First-principles data

crystal, symmetry, system, functional, remark, result
WOCl_ads on tungsten (110), -, -, detailed balance with unit sticking on rev-vdW-DF2, this method missed its lab check on binding energies, log10(kd/s⁻¹) for desorption at 200 °C -51.2; log10(kd/s⁻¹) for desorption at 300 °C -39.0; log10(kd/s⁻¹) for desorption at 400 °C -30.4
gaseous Ru(OAc)2, -, name: bis(acetato)ruthenium, ωB97X-D3(BJ), -, energy of zero-point vibrations 2.831 eV
diamond cubic Si, Fd-3m, "defect pair of fluorine in an interstitial position and oxygen in an interstitial position (F_i–O_i), lowest-energy structure taken separately for each charge", HSE06, -, "P_min (q = +1, EF at VBM), lowest principal value of the elastic dipole tensor Pij (P > 0 for expansion) 6.5 eV; middle of the three eigenvalues of the elastic dipole P, charge state q = +1, Fermi level pinned at the VBM, P > 0 for expansion 13.5 eV; maximum eigenvalue of the elastic dipole tensor Pij for q = +1 and EF = E_VBM (positive = expansive) 19.7 eV"
low-density amorphous structure of InGaZnO4 at 5.24 grams per cubic centimetre, -, "In atom (neighbours O at 2.07, 2.07, 2.11, 2.12 and 2.32 Å; nearest metal Zn at 2.96 Å; 5.73 Å from the defect) at an O vacancy holding one H (charge 0; as H on metal; the missing O was bonded to 2 In and 2 Zn; nearest metals In at 2.1 Å, Zn at 2.4 Å, In at 2.4 Å, Zn at 2.6 Å and Ga at 4.1 Å)", HSE06 on r2SCAN geometries, a learned potential made the glass; this form is never the stable one in HSE06, s-orbital spin population in the atom's PAW sphere 0.003 electrons; p-orbital spin population in the atom's PAW sphere 0.001 electrons; local d spin magnetization in the PAW sphere 0.001 electrons
coherent epitaxial Ti film on Pd(100), -, 3 ML film, r2SCAN+rVV10, the slab's magnetism may be an artefact, "Φ 4.16 eV; shortest adlayer–Pd(substrate) interatomic distance, first adlayer 2.70 Å; absolute value of the Hirshfeld-projected spin moment per atom, top layer 1.20 Bohr magnetons; surface-layer d-band centre with respect to the Fermi level 1.29 eV"
vacuum-separated Hf0.5Zr0.5O2 (100) slab containing 3 cation planes and constructed from the antipolar orthorhombic structure (space group Pbca), -, "clean slab, Hf and Zr on alternating planes, indexed to a 10.0 × 5.2 × 5.1 Å bulk cell", r2SCAN+rVV10, not checked against measurements; it may have no barrier to the lower form; only metastable, "surface stress fxx (x along the 5.06 Å cell edge, tensile > 0) -0.84 N/m; τ⊥ (surface stress normal to the 5.06 Å cell edge, tension positive) -0.85 N/m; surface shear stress magnitude along the 5.06 Å cell vector 0.45 N/m"
gas-phase formation of RhH(CO)2 and BH2Cl from RhCl(CO)2 and BH3 via ligand exchange, -, -, ωB97M-V//ωB97X-D3(BJ), -, Eckart tunnelling correction κ for the highest-energy TS at 100 °C 1; Eckart tunnelling correction κ for the highest-energy TS at 200 °C 1; Eckart tunnelling correction κ for the highest-energy TS at 300 °C 1; Eckart tunnelling correction κ for the highest-energy TS at 400 °C 1
Au(111) with its terrace covered by 0.9 Br per nm², -, "etch step *AuBr + *Br → AuBr2(g) (the Au is an adatom, and takes Br from the terrace), 1.16 nm^2 surface supercell", r2SCAN+rVV10, not checked against measurements; the open-shell product is less sure, reaction energy to the separated products 2.79 eV; reaction energy of the product desorption step 3.06 eV
"loss of one Cl atom from adsorbed SiCl3CH2CHCH2 to the surface, forming SiCl2CH2CHCH2* and Cl*, on Si-terminated CoSi2(111)", -, -, r2SCAN+rVV10//rev-vdW-DF2, the same calculation in rev-vdW-DF2 missed its lab check, "transition-state energy relative to the adsorbed reactant 1.06 eV; transition-state level on the energy profile, with the gas-phase reactant as zero 0.18 eV"
reaction Ru(C6H6)(chd)* + O* → Ru(cyclo[CH2CHCHCHCHCH])(C6H6)* + OH* on Ru(0001) precovered with 5.0 O per nm², -, "1.59 nm² cell, chd: 1,3-cyclohexadiene", rev-vdW-DF2, this method missed its lab check on clean surfaces' barriers, reaction barrier referenced to the separately adsorbed reactants 1.75 eV
tetragonal HfSiO4, I4_1/amd, "missing oxygen atom (V_O), charge +1, spin 1/2, about Cs symmetry, nucleus: Hf with 7 O at 2.06 to 2.22 Å, 3.12 Å from the atom with the most spin", r2SCAN on HSE06 geometries, this charge is never the stable one; the isotropic part lacks core polarization, ¹⁷⁷Hf isotropic hyperfine parameter a_iso -8.68 MHz; b(¹⁷⁷Hf) in A∥ = a + 2b 1.68 MHz
EtCpH adsorbed on Ni-terminated δ-Ni2Si(100) (axes b < a < c), -, EtCpH: 1-ethylcyclopentadiene, RPBE//rev-vdW-DF2, the same calculation in rev-vdW-DF2 missed its lab check, "energy of adsorption (negative = exothermic) -0.75 eV; E_f (vs. CH4(g), H2(g)) 7.20 eV"
"amorphous mixed oxide of indium, gallium and zinc in the atomic proportions 5:1:6", -, "Zn atom (bonded to 4 O; 3.04 Å from the defect) at interstitial H (charge +1; as a hydroxyl; nearest metals In at 2.5 Å, In at 2.7 Å, In at 2.7 Å, Zn at 2.8 Å and Zn at 3.0 Å)", LAK on r2SCAN geometries, such values missed their lab check; a learned potential made the glass, ⁶⁷Zn quadrupole coupling C_Q (eQV_zz/h) 32.9 MHz
clean Cu(111), -, "reaction [C6H6N]* + RuCp2 → C5H5* + [C6H6N]Ru(C5H5) (RuCp2 = bis(cyclopentadienyl)ruthenium) at a full inhibitor layer of aniline (bound by aniline → C6H6N* + ½ H2; 5.4 per nm²), less one molecule per cell,, simulation cell cross-section 1.48 nm²", optB88-vdW//r2SCAN+rVV10, not checked against measurements, "reaction energy including product desorption, relative to the separated reactants 2.49 eV"
clean Si0.25Ge0.75(001)-2×1, -, "band of the antisymmetric Si-H stretch of SiH2 bonded to two Si (one mode per cell) at the reacting site after the step Si2H6(g) → Si2H5* + H* (at the two atoms of one dimer (bare Si and bare Si)), supercell cross-section 2.5 nm²", PBEsol, the product may have lower forms, wave number (harmonic) 2129 cm-1
the gas-phase dissociative ionization e⁻ + HfF4(CO) → HfF3(CO) + F⁺ + 2 e⁻, -, -, r2SCAN-D4//ωB97X-D3(BJ), not checked against measurements, thermodynamic energy threshold E_thr at 0 K 23.85 eV
splitting of adsorbed CO into C and O adatoms on Al/Ir-terminated IrAl(110), -, -, optB88-vdW//rev-vdW-DF2, not checked against measurements, reaction energy for separately adsorbed reactants and products 1.40 eV
amorphous In-Ga mixed oxide with a molar In-to-Ga ratio of 1:2, -, "O atom (neighbours Ga at 1.90 Å (which has 5 O), In at 2.04 Å (6 O), In at 2.07 Å (5 O); 3.62 Å from the defect) at an O vacancy (charge 0; the missing O was bonded to 1 In and 2 Ga; nearest metals Ga at 1.4 Å, Ga at 2.0 Å, In at 2.1 Å, Ga at 3.4 Å and Ga at 3.4 Å)", r2SCAN, such values missed their lab check; a learned potential made the glass, ¹⁷O quadrupole coupling constant (C_Q) 4.17 MHz; ηQ 0.48
gas-phase dissociation Ti(MeCp)I3 → Ti(MeCp)I2 + I, -, -, B2GP-PLYP-D3(BJ)//ωB97X-D3(BJ), not checked against measurements, bond dissociation energy at 0 K 2.81 eV
gas-phase reaction CoCl2(tmeda) + NH3 → CoCl(NH2)(tmeda) + HCl, -, tmeda: tetramethylethylenediamine, PBE0-D3(BJ), not checked against measurements, "heat of reaction at 298 K (ΔH, negative if exothermic) 137.4 kJ/mol; reaction entropy at 298 K and 1 bar 4 J/(mol K)"
"multilayer WS2 (layers: 5, stacking: AbA BcB AbA BaB AbA)", -, "atomic planes listed from the bottom, A/B/C for anions and a/b/c for cations", r2SCAN+rVV10, -, out-of-plane distance between the interfacial atomic planes of layers 1 and 2 from the bottom 3.127 Å; out-of-plane distance between the interfacial atomic planes of layers 2 and 3 from the bottom 3.118 Å; out-of-plane distance between the interfacial atomic planes of layers 3 and 4 from the bottom 3.126 Å; out-of-plane distance between the interfacial atomic planes of layers 4 and 5 from the bottom 3.135 Å
[Ge(OH)6]²⁻ + C2H4O2 ⇌ [Ge(C2H3O2)(OH)5]²⁻ + H2O in water, -, "ligand, in any protonation state: acetate", ωB97M-V/C-PCM//B3LYP-D4 with no outer waters, "not checked against measurements, and ωB97M-V/SMD's mean absolute error on binding constants is 8.1 log units", log10(Keq) at T = 25 °C 8.3
gas-phase reaction SiI2(CH3)2 → SiI2CH2 + CH4, -, -, transition-state theory on ωB97M-V//PBE0-D3(BJ) with Lindemann falloff, this method missed its lab check on main-group rates, log10 k (s⁻¹) at 300 °C in 100 Pa N2 -21.9
"amorphous mixed oxide of indium, gallium and zinc in the atomic proportions 1:1:2", -, "O atom (bonded to 2 In, 1 Ga and 1 Zn; 3.17 Å from the defect) at an O vacancy holding two H (charge +2; as one H on metal and a hydroxyl; the missing O was bonded to 2 In and 2 Zn; nearest metals In at 2.0 Å, Zn at 2.5 Å, In at 2.8 Å, Zn at 3.1 Å and Zn at 3.5 Å)", LAK on r2SCAN geometries, such values missed their lab check; a learned potential made the glass, ¹⁷O quadrupole coupling constant (C_Q) 3.79 MHz